First-principles data

According to r²SCAN, CaMg4In15 [P4/mmm] has a nearest-neighbour Mg–In distance of 3.21 Å, a shortest In–In distance of 3.22 Å and a nearest-neighbour Ca–In distance of 3.27 Å.

According to r²SCAN, Na2OsO4 [P-62m] has a conduction-band effective mass of 14.00 m₀.

According to r²SCAN, CaYSc2 [P4mm] has an E_form of 0.10 eV/atom.

At the r²SCAN+U level, MnNbO4 [Pm] shows a G-modulus of 60.3 GPa, a tensile modulus of 152 GPa, a Poisson coefficient of 0.26, a density of 4.98 g/cc, a modulus of hydrostatic compression of 84.5 GPa and a Ranganathan–Ostoja-Starzewski anisotropy index of 1.8. Experimentally, MnNbO4 (rutile, P42/mnm) has a density of 5.02 g/cm³ (293 K, pycnometry).

At the r²SCAN+U level, Ca2CrWO6 [P-1] shows a separation of the two highest valence bands in the VBM spin channel of 1.35 eV.

According to r²SCAN, AgAu3Sn2 [Cmcm] has a bare Drude plasma energy of 5.70 eV, a smallest eigenvalue of the unscreened plasma frequency tensor of 5.38 eV, a lowest plasmon excitation energy of 9.88 eV, a quasi-static Q_LSPR (−ε1/ε2) at 633 nm of 0.71, a solar absorptance of an opaque sample of 26 % and a T_vis of a 10 nm film of 21 %.

According to r²SCAN shifted to the HSE06 gap, ZnMnSe2 [R3m] has a calculated excess of the optical onset over the energy gap of 0.29 eV, a photon energy at which the direct absorption coefficient reaches 10 μm⁻¹ of 3.40 eV, an α_direct at λ = 589 nm of 0.00 per μm and an ideal solar cell efficiency η (thickness L = 0.5 μm, direct absorption) of 9.4 %.

According to r²SCAN, UGa2 [P6/mmm] has a C_abs/V of a small sphere in water (400–700 nm) of 14 μm²/μm³ and a C_abs/V of a small sphere in water (700–1350 nm) of 4.7 μm²/μm³.

At the r²SCAN+rVV10 level, C10H7Br5O2 [Cc] shows a mean Bader charge on carbon atoms of 0.20 e, a mean Bader charge on hydrogen atoms of 0.06 e, a mean Bader charge on oxygen atoms of -1.19 e and a mean Bader charge on bromine atoms of 0.00 e.

At the r²SCAN + spin-orbit coupling level, BaCuF6 [P-1] shows a local orbital moment on Cu with [−0.21 0.72 1] as the spin quantisation axis of 0.009 Bohr magnetons and a local orbital moment on Cu with [1 0.38 0.22] as the spin quantisation axis of 0.039 Bohr magnetons.

According to r²SCAN+rVV10, Ba2AlSbTe5 [Cmc2_1] has a magnitude of the Sb quadrupole coupling constant of 107 MHz and a highest-frequency Sb NQR line of 32.0 MHz.

According to r²SCAN+rVV10 shifted to the HSE06 gap, Cr2SeSBr2 [Pmm2] has a refractive index extrapolated to infinite wavelength of 2.82, an ε_inf of 7.94, a refractive index at 589 nm of 2.45, a static electronic birefringence of 0.780, a double refraction for 589 nm light of 0.690 and a photon energy at which the direct absorption coefficient reaches 1 μm⁻¹ of 1.36 eV.